Simulation summary

Formula  Space group  Method  avg. 1NN shell distance (Rb site) [Å]
Rb4SeS5  Cm  DFT-r2SCAN  3.653